Calculated properties

Calculations on the gas-phase reaction [ZrH4]2 → 2 ZrH4 with ωB97M-V//PBE0-D3(BJ) (remark: not checked against measurements) yield an enthalpy of dissociation at 298 K of 169.6 kJ mol⁻¹, a ΔG (298 K, 1 bar) of 130 kJ mol⁻¹, a ΔG (500 K, 1 bar) of 104 kJ mol⁻¹ and a ΔG (700 K, 1 bar) of 77 kJ mol⁻¹.
With GGA-PBEsol, we obtain for indium-doped AlN, hexagonal BN-like polymorph with planarity enforced, 33.3% cation-site doping (εxx = εyy = +3% referred to the wurtzite phase's (0001) plane, one SQS realization, Al₃₂In₁₆N₄₈) (remark: not checked against measurements) a unit-cell parameter a of 3.344 Å and a c-axis length of 4.658 Å.